First-principles data

V_O–2H complex near the interface of a-HfO2 on a-In3GaZn2O8 (depth in a-In3GaZn2O8 = 0.5 Å, relative to interface 1) was studied in hybrid DFT (HSE06) (remark: one site in one model; shallow levels aren't counted; the passivant doesn't stay bonded at the defect; a nearby site is lower; a lower state of another sort isn't counted; includes a wider rearrangement of the stack), where its energetically favored charge state with the Fermi level at the top of the valence band of amorphous In3GaZn2O8 equals 4 e and its equilibrium charge state at EF = EC in a-In3GaZn2O8 equals 2 e.